{"formula": "Bi2Sc4SeTe8", "sg": "Cm", "xc": "r2SCAN+D3(BJ)", "directionally averaged hole effective mass (harmonic mean) [m₀]": 0.460}
{"formula": "MgMn5S3Se3", "sg": "P3m1", "xc": "revPBE", "directionally averaged hole effective mass (harmonic mean) [m₀]": 0.456, "largest atomic spin magnetic moment [μB]": 4.639}
{"formula": "MoSeTe", "sg": "P-6m2", "xc": "PBE", "directionally averaged hole effective mass (harmonic mean) [m₀]": 0.776}
{"formula": "Ag3BO3", "sg": "R-3c", "case": "(0001) biaxial strain, ε = -0.75%", "xc": "PBE", "remark": "doubtful", "directionally averaged hole effective mass (harmonic mean) [m₀]": 2.383}
{"formula": "Al3As2P", "sg": "Imm2", "xc": "PBEsol", "directionally averaged hole effective mass (harmonic mean) [m₀]": 0.270, "shear modulus (VRH average) [GPa]": 41.45, "polycrystalline Young's modulus (Hill) [GPa]": 105.4, "Poisson's ratio from the Hill-averaged bulk and shear moduli": 0.272, "empirically estimated Vickers hardness [GPa]": 6.259}
{"formula": "ordered ZnS0.1Se0.8Te0.1", "sg": "Cm", "xc": "PBEsol+D3(BJ)", "remark": "doubtful", "directionally averaged hole effective mass (harmonic mean) [m₀]": 0.265}
{"formula": "berlinite AlPO4", "sg": "P3121", "case": "+2% biaxial strain in the (0001) plane", "xc": "PBE", "remark": "doubtful", "directionally averaged hole effective mass (harmonic mean) [m₀]": 3.865}
{"formula": "ordered Ge0.3Si0.7", "sg": "Imm2", "xc": "PBE", "directionally averaged hole effective mass (harmonic mean) [m₀]": 0.172}
{"formula": "orthorhombic MgGeN2", "sg": "Pna21", "case": "-2.25% biaxial strain in the (001) plane", "xc": "PBEsol", "directionally averaged hole effective mass (harmonic mean) [m₀]": 0.625}
{"formula": "Cd2MgO4Sn", "sg": "Amm2", "case": "under uniaxial strain of +2% in the [010] direction, other dimensions fixed", "xc": "r2SCAN+D3(BJ)", "directionally averaged hole effective mass (harmonic mean) [m₀]": 0.786, "strain energy per atom [meV atom⁻¹]": 1.423, "axial stress under uniaxial loading (tensile positive) [GPa]": 1.799}
{"formula": "PPbTe3", "sg": "P21/c", "xc": "LDA", "directionally averaged hole effective mass (harmonic mean) [m₀]": 0.368}
{"formula": "La2O8SbTa", "sg": "Cm", "case": "(010) biaxial strain, ε = +2%", "xc": "r2SCAN", "remark": "doubtful", "directionally averaged hole effective mass (harmonic mean) [m₀]": 2.307}
{"formula": "Mn3O4", "sg": "Fdd2", "case": "-2.4% [001] uniaxial strain", "xc": "PBEsol", "remark": "doubtful", "directionally averaged hole effective mass (harmonic mean) [m₀]": 2.546}
{"formula": "Ag2O2Pb", "sg": "C2/c", "case": "(001) biaxial strain, ε = -4.5%", "xc": "GLLB-SC", "remark": "doubtful", "directionally averaged hole effective mass (harmonic mean) [m₀]": 0.951}
{"formula": "AlLa2LuO6", "sg": "P-6m2", "xc": "mBJ", "remark": "doubtful", "directionally averaged hole effective mass (harmonic mean) [m₀]": 2.748}
{"formula": "AsCa3Li3PSb", "sg": "P-6", "xc": "LDA", "directionally averaged hole effective mass (harmonic mean) [m₀]": 0.238}
{"formula": "Al2NP", "sg": "P-6m2", "xc": "r2SCAN+rVV10", "directionally averaged hole effective mass (harmonic mean) [m₀]": 1.299}
{"formula": "W4SeS7", "sg": "Cm", "case": "-0.8% biaxial strain in the (100) plane", "xc": "PBE", "directionally averaged hole effective mass (harmonic mean) [m₀]": 0.679}
{"formula": "HfO4Si", "sg": "F-43m", "case": "+2% (111) biaxial strain, out-of-plane dimension fixed", "xc": "LDA", "remark": "doubtful", "directionally averaged hole effective mass (harmonic mean) [m₀]": 1.961}
{"formula": "cubic perovskite CsCdBr3", "sg": "Pm-3m", "case": "on the lattice of CsGeBr3", "xc": "r2SCAN", "remark": "doubtful", "directionally averaged hole effective mass (harmonic mean) [m₀]": 1.294}
{"formula": "Br3CsCu2", "sg": "Cmcm", "xc": "GLLB-SC", "directionally averaged hole effective mass (harmonic mean) [m₀]": 1.405}
{"formula": "BGa2N4Sc", "sg": "Pm", "xc": "mBJ", "remark": "doubtful", "directionally averaged hole effective mass (harmonic mean) [m₀]": 1.820}
{"formula": "ordered Cd0.5Zn0.5Se", "sg": "P3m1", "xc": "PBEsol", "directionally averaged hole effective mass (harmonic mean) [m₀]": 0.195, "shear modulus (VRH average) [GPa]": 19.66, "polycrystalline Young's modulus (Hill) [GPa]": 52.85, "stiffness matrix element C11 [GPa]": 80.92, "stiffness matrix element C12 [GPa]": 44.13}
{"formula": "GaN5Y4", "sg": "R-3m", "xc": "LDA", "directionally averaged hole effective mass (harmonic mean) [m₀]": 0.499}